| compound | case | functional | remark | A_iso(¹¹⁵In) [MHz] | ¹¹⁵In hyperfine coupling tensor principal component (smallest in magnitude) [MHz] | ¹¹⁵In hyperfine interaction along the principal axis of second-strongest coupling [MHz] | strongest principal hyperfine coupling to the indium-115 nucleus [MHz] |
|---|---|---|---|---|---|---|---|
| amorphous indium gallium zinc oxide with an atomic ratio of In:Ga:Zn = 4:1:1 | In atom (neighbours O at 2.05, 2.07, 2.12 and 2.26 Å; nearest metal Ga at 3.07 Å; 2.07 Å from the defect) at an O vacancy (charge +1; the missing O was bonded to 4 In; nearest metals In at 1.8 Å, In at 2.1 Å, In at 2.2 Å, In at 2.6 Å and In at 3.6 Å) | HSE06 on r2SCAN geometries | not checked against measurements; a learned potential made the glass; this method's Ga and In couplings were 30 to 70% too small in two measured radicals; the isotropic part lacks core polarization; this form is never the stable one in HSE06 | 663 | 623 | 625 | 743 |
| amorphous indium gallium zinc oxide with an atomic ratio of In:Ga:Zn = 1:3:2 | In atom (neighbours O at 2.04, 2.13, 2.15 and 2.52 Å; nearest metal Ga at 2.92 Å; 2.04 Å from the defect) with the most spin in its sphere at an O vacancy (charge +1; the missing O was bonded to 2 In, 1 Ga and 1 Zn; nearest metals In at 2.0 Å, In at 2.0 Å, Ga at 2.2 Å, Zn at 2.5 Å and Zn at 3.6 Å) | r2SCAN | not checked against measurements; a learned potential made the glass; this method's Ga and In couplings were 30 to 70% too small in two measured radicals; the isotropic part lacks core polarization; this form is never the stable one in HSE06 | 3877 | 3802 | 3807 | 4022 |
| amorphous indium gallium zinc oxide with an atomic ratio of In:Ga:Zn = 5:1:3 | In atom (neighbours O at 2.11, 2.11, 2.18, 2.22, 2.24 and 2.28 Å; nearest metal Zn at 3.13 Å; 4.56 Å from the defect) at interstitial H (charge 0; as H on metal; nearest metals Zn at 1.8 Å, In at 2.0 Å, In at 2.7 Å, Zn at 2.9 Å and Zn at 3.6 Å) | LAK on r2SCAN geometries | a learned potential made the glass; the structure isn't a minimum in HSE06; the isotropic part lacks core polarization; this form is never the stable one in HSE06 | -25.4 | -17.5 | -28.9 | -29.8 |
| amorphous indium gallium zinc oxide with an atomic ratio of In:Ga:Zn = 1:1:2 | In atom (neighbours O at 2.12, 2.12, 2.34 and 2.35 Å; H at 2.42 Å; nearest metal Zn at 2.84 Å; 1.94 Å from the defect) with the most spin in its sphere at an O vacancy holding one H (charge 0; as H on metal; the missing O was bonded to 1 In and 3 Zn; nearest metals Zn at 1.7 Å, In at 1.9 Å, Zn at 2.1 Å, Zn at 2.6 Å and Zn at 3.5 Å) | LAK on r2SCAN geometries | not checked against measurements; a learned potential made the glass; it may ionize in a larger cell; the isotropic part lacks core polarization; this form is never the stable one in HSE06 | 6236 | 6153 | 6159 | 6396 |
| amorphous oxide of In and Ga in the atomic ratio 1:5 | In atom (neighbours O at 2.05, 2.06, 2.11, 2.19 and 2.27 Å; nearest metal Ga at 3.24 Å; 4.85 Å from the defect) at an O vacancy holding two H (charge +1; as H2; the missing O was bonded to 1 In and 2 Ga; nearest metals Ga at 1.9 Å, Ga at 2.2 Å, In at 2.4 Å, Ga at 3.3 Å and Ga at 3.6 Å) | HSE06 on r2SCAN geometries | not checked against measurements; a learned potential made the glass; this method's Ga and In couplings were 30 to 70% too small in two measured radicals; the isotropic part lacks core polarization; this form is never the stable one in HSE06 | 132 | 130 | 130 | 136 |
| amorphous oxide of In and Ga in the atomic ratio 2:1 | In atom (neighbours O at 2.02, 2.08, 2.09, 2.11 and 2.20 Å; nearest metal In at 3.08 Å; 5.28 Å from the defect) at an O vacancy (charge +1; the missing O was bonded to 2 In and 2 Ga; nearest metals Ga at 1.8 Å, In at 2.5 Å, Ga at 2.6 Å, In at 2.8 Å and Ga at 3.4 Å) | LAK on r2SCAN geometries | not checked against measurements; a learned potential made the glass; it may ionize in a larger cell; the isotropic part lacks core polarization; this form is never the stable one in HSE06 | 116 | 111 | 112 | 126 |
| amorphous In-Ga-Zn oxide (In:Ga:Zn = 3:1:1) | In atom (neighbours O at 2.09, 2.16, 2.19 and 2.32 Å; nearest metal Zn at 3.16 Å; 2.14 Å from the defect) with the most spin in its sphere at an O vacancy (charge +1; the missing O was bonded to 1 In and 3 Zn; nearest metals In at 2.1 Å, Zn at 2.2 Å, Zn at 2.5 Å, Zn at 2.7 Å and Zn at 3.3 Å) | HSE06 on r2SCAN geometries | not checked against measurements; a learned potential made the glass; it may ionize in a larger cell; this method's Ga and In couplings were 30 to 70% too small in two measured radicals; the isotropic part lacks core polarization; this form is never the stable one in HSE06 | 4310 | 4255 | 4261 | 4414 |
| amorphous indium gallium zinc oxide with an atomic ratio of In:Ga:Zn = 4:2:3 | In atom (neighbours O at 2.02, 2.14, 2.16, 2.20 and 2.24 Å; nearest metal Zn at 2.99 Å; 2.41 Å from the defect) at an O vacancy (charge +1; the missing O was bonded to 4 In; nearest metals In at 2.2 Å, In at 2.3 Å, In at 2.4 Å, In at 2.5 Å and In at 3.2 Å) | r2SCAN | not checked against measurements; a learned potential made the glass; it may ionize in a larger cell; this method's Ga and In couplings were 30 to 70% too small in two measured radicals; the isotropic part lacks core polarization; this form is never the stable one in HSE06 | 557 | 542 | 542 | 587 |
| amorphous indium gallium zinc oxide with an atomic ratio of In:Ga:Zn = 5:1:6 | In atom (neighbours O at 2.05, 2.05 and 2.13 Å; nearest metal Zn at 3.32 Å; 1.98 Å from the defect) with the most spin in its sphere at an O vacancy (charge +1; the missing O was bonded to 2 In and 2 Zn; nearest metals In at 2.0 Å, Zn at 2.1 Å, In at 2.2 Å, Zn at 2.6 Å and Ga at 3.6 Å) | r2SCAN | not checked against measurements; a learned potential made the glass; this method's Ga and In couplings were 30 to 70% too small in two measured radicals; the isotropic part lacks core polarization; this form is never the stable one in HSE06 | 3944 | 3835 | 3838 | 4158 |
| amorphous In-Ga-Zn oxide (In:Ga:Zn = 3:2:1) | In atom (neighbours O at 2.08, 2.11, 2.12 and 2.18 Å; nearest metal Zn at 2.96 Å; 2.19 Å from the defect) with the most spin in its sphere at an O vacancy holding one H (charge 0; as H on metal; the missing O was bonded to 1 In, 1 Ga and 1 Zn; nearest metals Zn at 1.9 Å, Ga at 1.9 Å, In at 2.2 Å, Ga at 3.3 Å and Ga at 3.8 Å) | LAK on r2SCAN geometries | not checked against measurements; a learned potential made the glass; the isotropic part lacks core polarization; this form is never the stable one in HSE06 | 2139 | 2069 | 2074 | 2275 |
| amorphous oxide of In and Ga in the atomic ratio 1:2 | In atom (neighbours O at 2.07, 2.15, 2.19, 2.20, 2.32 and 2.45 Å; nearest metal Ga at 3.00 Å; 4.17 Å from the defect) at an O vacancy (charge +1; the missing O was bonded to 1 In and 3 Ga; nearest metals Ga at 2.1 Å, In at 2.1 Å, Ga at 2.2 Å, Ga at 2.4 Å and Ga at 3.2 Å) | LAK on r2SCAN geometries | not checked against measurements; a learned potential made the glass; it may ionize in a larger cell; the isotropic part lacks core polarization; this form is never the stable one in HSE06 | 74.0 | 72.1 | 72.4 | 77.5 |
| amorphous indium gallium zinc oxide with an atomic ratio of In:Ga:Zn = 10:1:1 | In atom (neighbours O at 2.10, 2.11, 2.12, 2.20, 2.30 and 2.39 Å; nearest metal In at 3.15 Å; 5.21 Å from the defect) at an O vacancy (charge +1; the missing O was bonded to 3 In; nearest metals In at 1.7 Å, In at 2.1 Å, In at 2.7 Å, In at 3.0 Å and In at 3.5 Å) | LAK on r2SCAN geometries | not checked against measurements; a learned potential made the glass; the structure isn't a minimum in HSE06; the isotropic part lacks core polarization; this form is never the stable one in HSE06 | 61.7 | 58.7 | 59.3 | 67.0 |
| amorphous InGaZnO4 (cooled at 270 K/ps) | In atom (neighbours O at 2.06, 2.09, 2.11, 2.20 and 2.35 Å; nearest metal Ga at 2.92 Å; 2.33 Å from the defect) at an O vacancy (charge +1; the missing O was bonded to 2 In and 1 Ga; nearest metals Ga at 1.3 Å, In at 2.3 Å, In at 3.0 Å, Zn at 3.1 Å and Zn at 3.6 Å) | LAK on r2SCAN geometries | not checked against measurements; a learned potential made the glass; it may ionize in a larger cell; the isotropic part lacks core polarization; this form is never the stable one in HSE06 | 298 | 285 | 286 | 324 |
| amorphous indium gallium zinc oxide with an atomic ratio of In:Ga:Zn = 1:4:1 | In atom (neighbours O at 2.13, 2.29, 2.31 and 2.32 Å; nearest metal Ga at 3.14 Å; 1.23 Å from the defect) with the most spin in its sphere at an O vacancy (charge +1; the missing O was bonded to 1 In and 2 Ga; nearest metals In at 1.2 Å, Ga at 2.6 Å, Ga at 3.1 Å, Ga at 3.3 Å and Zn at 3.4 Å) | LAK on r2SCAN geometries | not checked against measurements; a learned potential made the glass; the isotropic part lacks core polarization; this form is never the stable one in HSE06 | 8488 | 8398 | 8408 | 8657 |
| amorphous In-Ga-Zn oxide (In:Ga:Zn = 1:1:4) | In atom (neighbours O at 2.03, 2.03, 2.08 and 2.12 Å; nearest metal Zn at 3.13 Å; 2.14 Å from the defect) at an O vacancy (charge +1; the missing O was bonded to 1 In and 3 Zn; nearest metals Zn at 1.7 Å, Zn at 1.9 Å, In at 2.1 Å, Zn at 2.5 Å and Ga at 3.6 Å) | r2SCAN | not checked against measurements; a learned potential made the glass; it may ionize in a larger cell; this method's Ga and In couplings were 30 to 70% too small in two measured radicals; the isotropic part lacks core polarization; this form is never the stable one in HSE06 | 402 | 377 | 382 | 446 |
| amorphous oxide of In and Zn in the atomic ratio 1:1 | In atom (neighbours O at 2.04, 2.13, 2.16, 2.25 and 2.33 Å; nearest metal Zn at 3.01 Å; 5.35 Å from the defect) at an O vacancy (charge +1; the missing O was bonded to 2 In and 1 Zn; nearest metals In at 2.0 Å, Zn at 2.1 Å, In at 2.3 Å, In at 3.1 Å and Zn at 3.8 Å) | LAK on r2SCAN geometries | not checked against measurements; a learned potential made the glass; it may ionize in a larger cell; the isotropic part lacks core polarization; this form is never the stable one in HSE06 | 52.0 | 50.7 | 51.2 | 54.3 |
| amorphous oxide of In and Zn in the atomic ratio 2:1 | In atom (neighbours O at 2.12, 2.14, 2.14, 2.14 and 2.18 Å; nearest metal Zn at 3.18 Å; 4.81 Å from the defect) at an O vacancy holding one H (charge 0; as H on metal; the missing O was bonded to 2 In and 1 Zn; nearest metals In at 2.0 Å, In at 2.0 Å, Zn at 3.0 Å, Zn at 3.3 Å and In at 3.7 Å) | LAK on r2SCAN geometries | not checked against measurements; a learned potential made the glass; it may ionize in a larger cell; the isotropic part lacks core polarization; this form is never the stable one in HSE06 | 52.0 | 51.4 | 51.7 | 53.0 |
| amorphous oxide of In and Zn in the atomic ratio 1:3 | In atom (neighbours O at 2.03, 2.11, 2.15, 2.20 and 2.31 Å; H at 2.35 Å; nearest metal Zn at 2.85 Å; 2.35 Å from the defect) at interstitial H (charge 0; as H on metal; nearest metals Zn at 1.8 Å, Zn at 2.0 Å, In at 2.3 Å, In at 3.0 Å and Zn at 3.1 Å) | r2SCAN | a learned potential made the glass; the structure isn't a minimum in HSE06; this method's Ga and In couplings were 30 to 70% too small in two measured radicals; the isotropic part lacks core polarization; this form is never the stable one in HSE06 | -86.0 | -80.0 | -88.0 | -92.0 |
| amorphous oxide of In and Zn in the atomic ratio 1:5 | In atom (neighbours O at 2.11, 2.12 and 2.18 Å; nearest metal Zn at 2.85 Å; 1.72 Å from the defect) with the most spin in its sphere at an O vacancy holding one H (charge 0; as H on metal; the missing O was bonded to 1 In and 2 Zn; nearest metals In at 1.7 Å, Zn at 2.2 Å, Zn at 2.5 Å, Zn at 2.6 Å and Zn at 3.1 Å) | HSE06 on r2SCAN geometries | not checked against measurements; a learned potential made the glass; this method's Ga and In couplings were 30 to 70% too small in two measured radicals; the isotropic part lacks core polarization; this form is never the stable one in HSE06 | 4652 | 4540 | 4543 | 4872 |
| amorphous indium gallium zinc oxide with an atomic ratio of In:Ga:Zn = 2:1:1 | In atom (neighbours O at 2.09, 2.16, 2.17, 2.17, 2.19 and 2.59 Å; nearest metal Ga at 3.00 Å; 4.67 Å from the defect) at an O vacancy (charge +1; the missing O was bonded to 1 In, 1 Ga and 1 Zn; nearest metals Ga at 1.8 Å, In at 2.3 Å, Zn at 2.6 Å, Ga at 3.4 Å and Zn at 3.5 Å) | r2SCAN | not checked against measurements; a learned potential made the glass; it may ionize in a larger cell; this method's Ga and In couplings were 30 to 70% too small in two measured radicals; the isotropic part lacks core polarization; this form is never the stable one in HSE06 | 78.0 | 76.9 | 77.0 | 80.2 |
| amorphous indium gallium zinc oxide with an atomic ratio of In:Ga:Zn = 3:1:2 | In atom (neighbours O at 2.03, 2.04, 2.08, 2.24 and 2.30 Å; nearest metal Zn at 3.01 Å; 5.35 Å from the defect) at an O vacancy (charge +1; the missing O was bonded to 1 In, 1 Ga and 2 Zn; nearest metals Ga at 1.9 Å, Zn at 2.0 Å, Zn at 2.4 Å, In at 2.6 Å and In at 3.4 Å) | LAK on r2SCAN geometries | not checked against measurements; a learned potential made the glass; the isotropic part lacks core polarization; this form is never the stable one in HSE06 | 54.9 | 53.2 | 53.3 | 58.4 |
| amorphous indium gallium zinc oxide with an atomic ratio of In:Ga:Zn = 2:1:3 | In atom (neighbours O at 2.07, 2.10, 2.20, 2.26 and 2.31 Å; nearest metal Zn at 3.18 Å; 5.22 Å from the defect) at an O vacancy (charge +1; the missing O was bonded to 1 Ga and 3 Zn; nearest metals Ga at 1.8 Å, Zn at 1.9 Å, Zn at 2.4 Å, Zn at 2.4 Å and Zn at 3.3 Å) | HSE06 on r2SCAN geometries | not checked against measurements; a learned potential made the glass; it may ionize in a larger cell; this method's Ga and In couplings were 30 to 70% too small in two measured radicals; the isotropic part lacks core polarization; this form is never the stable one in HSE06 | 59.3 | 58.0 | 58.1 | 61.7 |
| amorphous In-Ga-Zn oxide (In:Ga:Zn = 2:1:2) | In atom (neighbours O at 2.08, 2.10, 2.23, 2.30, 2.33 and 2.52 Å; nearest metal Zn at 3.13 Å; 3.67 Å from the defect) at an O vacancy (charge +1; the missing O was bonded to 2 In and 2 Zn; nearest metals In at 2.3 Å, In at 2.3 Å, Zn at 2.7 Å, Zn at 3.1 Å and In at 3.7 Å) | r2SCAN | not checked against measurements; a learned potential made the glass; it may ionize in a larger cell; this method's Ga and In couplings were 30 to 70% too small in two measured radicals; the isotropic part lacks core polarization; this form is never the stable one in HSE06 | 177 | 175 | 176 | 179 |
| amorphous In-Ga oxide (In:Ga = 1:1) | In atom (neighbours O at 2.07, 2.10, 2.10, 2.16 and 2.26 Å; nearest metal In at 3.17 Å; 5.02 Å from the defect) at an O vacancy (charge +1; the missing O was bonded to 1 In and 2 Ga; nearest metals In at 1.5 Å, Ga at 1.8 Å, Ga at 3.5 Å, Ga at 3.5 Å and In at 3.5 Å) | HSE06 on r2SCAN geometries | not checked against measurements; a learned potential made the glass; this method's Ga and In couplings were 30 to 70% too small in two measured radicals; the isotropic part lacks core polarization; this form is never the stable one in HSE06 | 47.7 | 44.2 | 44.9 | 54.0 |
| amorphous indium gallium zinc oxide with an atomic ratio of In:Ga:Zn = 2:3:1 | In atom (neighbours O at 2.09, 2.10, 2.12, 2.21 and 2.31 Å; nearest metal Ga at 3.13 Å; 2.37 Å from the defect) at an O vacancy (charge +1; the missing O was bonded to 2 In and 2 Ga; nearest metals In at 2.0 Å, In at 2.4 Å, Ga at 2.4 Å, Ga at 2.7 Å and Zn at 3.1 Å) | r2SCAN | not checked against measurements; a learned potential made the glass; it may ionize in a larger cell; this method's Ga and In couplings were 30 to 70% too small in two measured radicals; the isotropic part lacks core polarization; this form is never the stable one in HSE06 | 429 | 415 | 417 | 453 |
| amorphous In-Zn oxide (In:Zn = 5:1) | In atom (neighbours O at 2.10, 2.13, 2.13, 2.18 and 2.19 Å; H at 2.12 Å; nearest metal Zn at 3.07 Å; 2.12 Å from the defect) at interstitial H (charge 0; as H on metal; nearest metals In at 2.0 Å, In at 2.1 Å, Zn at 3.1 Å, In at 3.2 Å and In at 3.5 Å) | HSE06 on r2SCAN geometries | a learned potential made the glass; the structure isn't a minimum in HSE06; this method's Ga and In couplings were 30 to 70% too small in two measured radicals; the isotropic part lacks core polarization; this form is never the stable one in HSE06 | -290 | -258 | -303 | -310 |
| amorphous indium gallium zinc oxide with an atomic ratio of In:Ga:Zn = 1:2:1 | In atom (neighbours O at 2.14, 2.15, 2.26 and 2.26 Å; H at 2.23 Å; nearest metal Zn at 3.02 Å; 1.71 Å from the defect) with the most spin in its sphere at an O vacancy holding one H (charge 0; as H on metal; the missing O was bonded to 2 In, 1 Ga and 1 Zn; nearest metals In at 1.7 Å, Zn at 1.9 Å, Ga at 2.5 Å, In at 2.7 Å and Zn at 3.9 Å) | HSE06 on r2SCAN geometries | not checked against measurements; a learned potential made the glass; this method's Ga and In couplings were 30 to 70% too small in two measured radicals; the isotropic part lacks core polarization; this form is never the stable one in HSE06 | 3245 | 3174 | 3178 | 3383 |